Calculated properties

r2SCAN predicts that a (011) slab of orthorhombic potassium aurate(III) (KAuO2) (#47) has a γ_surf of 0.3 J/m^2. r2SCAN predicts that a (11-20) slab of hexagonal CuTi5Sb3 (#193) has a vacuum work function of 4.3 eV.